Computed values

rev-vdW-DF2 gives AuCl₃ in P2₁/c (at 1.5 GPa) a calculated band gap of 1.00 eV.